| Crystal | System | Theory | Remark | Result |
|---|---|---|---|---|
| α-cristobalite SiO2(101) with 4.9 single silanols per nm² | reaction O-Cu(hfac)* + H2O → O-Cu(OH)* + Hhfac (co-reactant's ligand exchange; following O-H* + Cu(hfac)2 → O-Cu(hfac)* + Hhfac; the grafted Cu is bonded to one O of the surface), 1.63 nm² cell | RPBE//r2SCAN+rVV10 | r2SCAN+rVV10 missed its lab check on barriers; a higher saddle may lie on the way | surface reaction barrier from the adsorbed reactant, E_act 1.32 eV; apparent activation energy (TS relative to the separated reactants) 0.90 eV; activation energy of the reverse reaction starting from the adsorbed products 0.06 eV; ΔE‡_overall, largest rise from any state to a subsequent one, desorption step included 1.32 eV |
| (111)-oriented germanium in which every top surface atom carries one H atom | etch step (*Ge)GeH2F + HF(g) → *GeH + GeH2F2(g) (HF breaking the last Ge-Ge back bond), 1.25 nm² supercell | HSE06-D3(BJ)//r2SCAN+rVV10 with a ωB97M-V cluster correction | r2SCAN+rVV10 missed its lab check on barriers | E(TS) − E(adsorbed reactants) 1.98 eV; E(TS) − E(separated reactants) 1.61 eV; reverse barrier height measured from the adsorbed product state 1.77 eV |
| a-Si₃N₄ (NH₂ areal density = 4.3 nm⁻², NH areal density = 4.3 nm⁻²) | etch step (*N)2SiF2 + HF(g) → (*N)SiF3 + *NH (HF breaking the Si-N back bond; once the site has reacted with 1 HF), at the Si atom initially bonded to two F (1.59, 1.61 Å) and two N (1.73, 1.75 Å), 1.73 Å bond cleaved, 1.16 nm² surface cell | rev-vdW-DF2//r2SCAN+rVV10 | r2SCAN+rVV10 missed its lab check on barriers; a proton is already shared or passed in the adsorbed state; its edge-sharing tetrahedra may be unusually reactive; one patch of a glass that a learned potential made; one site of one small amorphous model; the surface is metastable, as it has a lower form | E(TS) − E(adsorbed reactants) 1.43 eV |